amorphous InGaZnO<sub>4</sub> with a low mass density of 4.75 g cm⁻³, Zn atom (neighbours O at 1.91, 1.91 and 2.08 Å; H at 1.68 Å; nearest metal Ga at 3.12 Å; 1.68 Å from the defect) at interstitial H (charge -1; as H on metal; nearest metals Zn at 1.7 Å, In at 1.9 Å, In at 3.4 Å, Zn at 3.5 Å and Ga at 3.5 Å); LAK on r²SCAN geometries (remark: such values missed their lab check; a learned potential made the glass; usually not the lowest form at this charge; includes a lasting rearrangement of the glass); nuclear quadrupole coupling constant C_Q of ⁶⁷Zn: -21.2 MHz; η<sub>Q</sub>: 0.72